* trigonal InSnTaO6 in P321, temperature: 300: Boltzmann equation in r2SCAN average κ_L at room temperature (BTE, r2SCAN) 7.77 W m⁻¹ K⁻¹, κ_lat along the lowest-conductivity axis (T = 300 K, r²SCAN) 7.60 W m⁻¹ K⁻¹, max/min LTC anisotropy at room temperature (DFT-r2SCAN + BTE) 1.04, mean relative phonon linewidth at room temperature (BTE, r2SCAN) 1.45 %, r2SCAN BTE coherent share of κ_lat at room temperature 5.90 %
* monoclinic Ba4AlVO8 in Pc, temperature: 300: Boltzmann equation in r2SCAN average κ_L at room temperature (BTE, r2SCAN) 0.89 W m⁻¹ K⁻¹, worst-direction phonon thermal conductivity k_ph at room temperature (Boltzmann transport, r2SCAN) 0.73 W m⁻¹ K⁻¹, max/min LTC anisotropy at room temperature (DFT-r2SCAN + BTE) 1.53, mode-averaged phonon linewidth normalized by frequency at room temperature with the r2SCAN meta-GGA 5.0 %, r2SCAN BTE coherent share of κ_lat at room temperature 37.07 %
* orthorhombic Sr2AgHgCdV3O12 in Ibca, temperature: 300: Boltzmann equation in r2SCAN average κ_L at room temperature (BTE, r2SCAN) 0.98 W m⁻¹ K⁻¹, worst-direction phonon thermal conductivity k_ph at room temperature (Boltzmann transport, r2SCAN) 0.90 W m⁻¹ K⁻¹, max/min LTC anisotropy at room temperature (DFT-r2SCAN + BTE) 1.13, mode-averaged phonon linewidth normalized by frequency at room temperature with the r2SCAN meta-GGA 6.7 %, r2SCAN coherence fraction κ_C/(κ_P + κ_C) at room temperature 66 %
* trigonal magnesium dibromide in P-3m1, temperature: 300: Boltzmann equation in r2SCAN+rVV10 average κ_L at room temperature (BTE, r2SCAN) 4.46 W m⁻¹ K⁻¹, worst-direction phonon thermal conductivity k_ph at room temperature (Boltzmann transport, r2SCAN) 0.95 W m⁻¹ K⁻¹, ratio of the largest to the smallest principal lattice thermal conductivity at room temperature in r2SCAN with van der Waals interactions 6.6, r2SCAN+vdW average phonon linewidth-to-frequency ratio at room temperature 4.2 %, r2SCAN BTE coherent share of κ_lat at room temperature 2.00 %
* orthorhombic lead titanium oxide in Cmc21, temperature: 300: Boltzmann equation in r2SCAN average κ_L at room temperature (BTE, r2SCAN) 3.16 W m⁻¹ K⁻¹, κ_lat along the lowest-conductivity axis (T = 300 K, r²SCAN) 1.72 W m⁻¹ K⁻¹, ratio of the largest to the smallest principal lattice thermal conductivity at room temperature calculated with r2SCAN 3.5, mode-averaged phonon linewidth normalized by frequency at room temperature with the r2SCAN meta-GGA 3.9 %, r2SCAN BTE coherent share of κ_lat at room temperature 10.30 % [measured: PbTiO3 (P4mm): thermal conductivity 2 W/(m K) (single crystal)]
* zinc-blende ZnO, temperature: 300, grain: 20: Boltzmann equation in r2SCAN average κ_L at room temperature (BTE, r2SCAN) 53.00 W m⁻¹ K⁻¹, worst-direction phonon thermal conductivity k_ph at room temperature (Boltzmann transport, r2SCAN) 53.00 W m⁻¹ K⁻¹, max/min LTC anisotropy at room temperature (DFT-r2SCAN + BTE) 1.00, mean relative phonon linewidth at room temperature (BTE, r2SCAN) 0.72 %, r2SCAN BTE coherent share of κ_lat at room temperature 0.50 %, average lattice thermal conductivity at room temperature for a grain size of 20 nm (r2SCAN) 11.7 W m⁻¹ K⁻¹ [measured: ZnO (hexagonal, P63mc): thermal conductivity 54 W/(m K) (300 K, mean over crystal axes)]
* orthorhombic WMoO2S2 in Pmc21, temperature: 300: Boltzmann equation in r2SCAN+rVV10 average κ_L at room temperature (BTE, r2SCAN) 62.83 W m⁻¹ K⁻¹, κ_lat along the lowest-conductivity axis (T = 300 K, r2SCAN+rVV10) 4.69 W m⁻¹ K⁻¹, max/min LTC anisotropy at room temperature (DFT-r2SCAN + BTE) 23.45, r2SCAN+vdW average phonon linewidth-to-frequency ratio at room temperature 0.3 %, r2SCAN BTE coherent share of κ_lat at room temperature 0.00 %
* monoclinic LuCu6Ta7O22 in C2, temperature: 300: Boltzmann equation in r2SCAN average κ_L at room temperature (BTE, r2SCAN) 2.01 W m⁻¹ K⁻¹, worst-direction phonon thermal conductivity k_ph at room temperature (Boltzmann transport, r2SCAN) 1.90 W m⁻¹ K⁻¹, max/min LTC anisotropy at room temperature (DFT-r2SCAN + BTE) 1.16, mean relative phonon linewidth at room temperature (BTE, r2SCAN) 3.02 %, r2SCAN BTE coherent share of κ_lat at room temperature 37.10 %
* trigonal LaCoTeO6 in P312, temperature: 300: Boltzmann equation in r2SCAN average κ_L at room temperature (BTE, r2SCAN) 9.31 W m⁻¹ K⁻¹, worst-direction phonon thermal conductivity k_ph at room temperature (Boltzmann transport, r2SCAN) 7.97 W m⁻¹ K⁻¹, max/min LTC anisotropy at room temperature (DFT-r2SCAN + BTE) 1.25, mean relative phonon linewidth at room temperature (BTE, r2SCAN) 0.83 %, r2SCAN BTE coherent share of κ_lat at room temperature 1.77 %
* rhombohedral La2GaAlO6 in R-3, temperature: 300: Boltzmann equation in r2SCAN average κ_L at room temperature (BTE, r2SCAN) 4.83 W m⁻¹ K⁻¹, κ_lat along the lowest-conductivity axis (T = 300 K, r²SCAN) 4.40 W m⁻¹ K⁻¹, max/min LTC anisotropy at room temperature (DFT-r2SCAN + BTE) 1.27, mean relative phonon linewidth at room temperature (BTE, r2SCAN) 2.65 %, r2SCAN BTE coherent share of κ_lat at room temperature 10.74 %
* orthorhombic WMoTe2S2 in Pmc21, temperature: 300: Boltzmann equation in r2SCAN+rVV10 average κ_L at room temperature (BTE, r2SCAN) 24.88 W m⁻¹ K⁻¹, κ_lat along the lowest-conductivity axis (T = 300 K, r2SCAN+rVV10) 3.75 W m⁻¹ K⁻¹, max/min LTC anisotropy at room temperature (DFT-r2SCAN + BTE) 10.75, r2SCAN+vdW average phonon linewidth-to-frequency ratio at room temperature 0.3 %, r2SCAN BTE coherent share of κ_lat at room temperature 0.00 %
* trigonal GaSiCN in P3m1, temperature: 300: Boltzmann equation in r2SCAN average κ_L at room temperature (BTE, r2SCAN) 205.57 W m⁻¹ K⁻¹, κ_lat along the lowest-conductivity axis (T = 300 K, r²SCAN) 174.7 W m⁻¹ K⁻¹, max/min LTC anisotropy at room temperature (DFT-r2SCAN + BTE) 1.27, mean relative phonon linewidth at room temperature (BTE, r2SCAN) 0.25 %, r2SCAN BTE coherent share of κ_lat at room temperature 0.02 %
* zinc-blende cadmium(II) telluride, temperature: 300: Boltzmann equation in r2SCAN+rVV10 average κ_L at room temperature (BTE, r2SCAN) 5.49 W m⁻¹ K⁻¹, worst-direction phonon thermal conductivity k_ph at room temperature (Boltzmann transport, r2SCAN) 5.49 W m⁻¹ K⁻¹, max/min LTC anisotropy at room temperature (DFT-r2SCAN + BTE) 1.00, r2SCAN+vdW average phonon linewidth-to-frequency ratio at room temperature 2.7 %, r2SCAN BTE coherent share of κ_lat at room temperature 1.62 % [measured: thermal conductivity 6.28 W/(m K)]
* orthorhombic MgPt3O6 in Cmmm, temperature: 300: Boltzmann equation in r2SCAN average κ_L at room temperature (BTE, r2SCAN) 31.08 W m⁻¹ K⁻¹, worst-direction phonon thermal conductivity k_ph at room temperature (Boltzmann transport, r2SCAN) 23.05 W m⁻¹ K⁻¹, max/min LTC anisotropy at room temperature (DFT-r2SCAN + BTE) 1.72, mean relative phonon linewidth at room temperature (BTE, r2SCAN) 0.94 %, r2SCAN BTE coherent share of κ_lat at room temperature 0.59 %
* MnGeO4 in Cmmm, temperature: 300: Boltzmann equation in r2SCAN (remark: without scattering by spins) average κ_L at room temperature (BTE, r2SCAN) 45.65 W m⁻¹ K⁻¹, worst-direction phonon thermal conductivity k_ph at room temperature (Boltzmann transport, r2SCAN) 32.59 W m⁻¹ K⁻¹, max/min LTC anisotropy at room temperature (DFT-r2SCAN + BTE) 2.01
* orthorhombic aluminium arsenate in Cmmm, temperature: 300: Boltzmann equation in r2SCAN average κ_L at room temperature (BTE, r2SCAN) 48.89 W m⁻¹ K⁻¹, worst-direction phonon thermal conductivity k_ph at room temperature (Boltzmann transport, r2SCAN) 25.65 W m⁻¹ K⁻¹, max/min LTC anisotropy at room temperature (DFT-r2SCAN + BTE) 2.69, mean relative phonon linewidth at room temperature (BTE, r2SCAN) 0.78 %, r2SCAN BTE coherent share of κ_lat at room temperature 0.70 %